Simulation summary

Compound, Symmetry, Case, Theory, Remark, Result
rutile GeO2, P42/mnm, "Tc on Ge's site, charge +2, spin 1/2, about D2h symmetry, nucleus: O with 3 Ge at 1.87 to 1.92 Å, 4.4 Å from the atom with the most spin, mean of 8 alike", r2SCAN on HSE06 geometries, in a test radical the isotropic part was over 25% off the all-electron value, ¹⁷O isotropic hyperfine coupling constant -0.69 MHz; anisotropic ¹⁷O hyperfine coupling constant b (A∥ = a + 2b) -0.54 MHz
alpha-Al2O3, R-3c, "Ga on Al's site next to Ga on Al's site, charge +1, spin 1/2, about C1 symmetry, nucleus: O with 3 Al at 1.85 to 2.01 Å and 1 Ga at 1.89 Å, 2.89 Å from the atom with the most spin", PBEsol on HSE06 geometries, -, ¹⁷O isotropic hyperfine coupling constant 0.09 MHz; anisotropic ¹⁷O hyperfine coupling constant b (A∥ = a + 2b) -4.91 MHz; electric quadrupole interaction constant eQV_zz/h of O-17 -2.96 MHz; Voronoi spin population of the atom 0.028 electrons
hafnium oxide (HfO₂), Pca2₁, "La_Hf, charge 0, spin 1/2, about C1 symmetry, nucleus: O with 3 Hf at 2.04 to 2.14 Å, 4.55 Å from the atom with the most spin", r2SCAN on HSE06 geometries, "a lower, rearranged state exists; the electron may be partly the host's own; in a test radical the isotropic part was over 25% off the all-electron value", ¹⁷O isotropic hyperfine coupling constant -4.13 MHz; anisotropic ¹⁷O hyperfine coupling constant b (A∥ = a + 2b) -4.60 MHz
low quartz (silica), -, "nearest-neighbor Mg_Si–Kᵢ pair, charge 0, spin 1/2, about C1 symmetry, nucleus: O with 1 Si at 1.61 Å, 1 Mg at 2.03 Å and 1 K at 2.43 Å, 2.37 Å from the atom with the most spin", r2SCAN on HSE06 geometries, "HSE06, which gave the structure, may spread the hole too far; in a test radical the isotropic part was over 25% off the all-electron value", ¹⁷O isotropic hyperfine coupling constant -88.1 MHz; anisotropic ¹⁷O hyperfine coupling constant b (A∥ = a + 2b) -56.9 MHz
rutile titanium dioxide, -, "Pt_Ti, charge +2, spin 1, about C1 symmetry, nucleus: O with 3 Ti at 1.92 to 1.99 Å, 2.77 Å from the atom with the most spin, mean of 2 alike", HSE06, -, ¹⁷O isotropic hyperfine coupling constant -1.16 MHz; anisotropic ¹⁷O hyperfine coupling constant b (A∥ = a + 2b) -1.55 MHz; Voronoi spin population of the atom 0.016 electrons; PAW-sphere p spin population of the atom 0.015 electrons
HfZrO4, Pc, "Y on Zr's site next to a vacancy of O, polar orthorhombic phase, Hf and Zr in alternate (001) planes, charge 0, spin 1/2, on the O site with 1 Hf and 2 Zr at a mean 2.11 Å, about C1 symmetry, nucleus: O with 2 Hf at 2.08 to 2.16 Å, 1 Zr at 2.13 Å and 1 Y at 3.00 Å, 4.78 Å from the atom with the most spin", PBEsol on HSE06 geometries, -, ¹⁷O isotropic hyperfine coupling constant -6.58 MHz; anisotropic ¹⁷O hyperfine coupling constant b (A∥ = a + 2b) -3.16 MHz; electric quadrupole interaction constant eQV_zz/h of O-17 1.09 MHz; Voronoi spin population of the atom 0.042 electrons
monoclinic zirconia, -, "nearest-neighbor C_O–Mg_Zr pair, charge 0, spin 1, on the O site with 3 Zr at a mean 2.09 Å, about C1 symmetry, nucleus: O with 4 Zr at 2.11 to 2.32 Å, 2.61 Å from the atom with the most spin", DD-PBE0 on HSE06 geometries, -, ¹⁷O isotropic hyperfine coupling constant -13.2 MHz; anisotropic ¹⁷O hyperfine coupling constant b (A∥ = a + 2b) -3.08 MHz; electric quadrupole interaction constant eQV_zz/h of O-17 -0.92 MHz; Voronoi spin population of the atom 0.045 electrons
HfSiO4, I41/amd, "Y on Hf's site, charge 0, spin 1/2, about C1 symmetry, nucleus: O with 1 Si at 1.64 Å and 2 Hf at 2.14 to 2.26 Å, 2.66 Å from the atom with the most spin", DD-PBE0 on HSE06 geometries, the defect's images may have set the spin's place, ¹⁷O isotropic hyperfine coupling constant -5.39 MHz; anisotropic ¹⁷O hyperfine coupling constant b (A∥ = a + 2b) -2.53 MHz; electric quadrupole interaction constant eQV_zz/h of O-17 3.40 MHz; Voronoi spin population of the atom 0.013 electrons